Calculated properties

| formula | case | method | remark | reaction energy (from the separated reactants to the adsorbed products) [eV] |
|---|---|---|---|---|
| a-HfO₂ with a surface OH coverage of 6.7 per nm² | reaction [C6H4N3]* + HfCp(NMe2)3 → NMe2* + [C6H4N3]Hf(C5H5)(NMe2)2* (HfCp(NMe2)3 = (cyclopentadienyl)tris(dimethylamido)hafnium) at a full inhibitor layer of benzotriazole (bound by benzotriazole + OH* → C6H4N3* + H2O; 4.2 per nm²), 1.19 nm² supercell | rev-vdW-DF2//r2SCAN+rVV10 | not checked against measurements; a product has no bond to the surface, and might desorb; one patch of a glass that a learned potential made | -0.55 |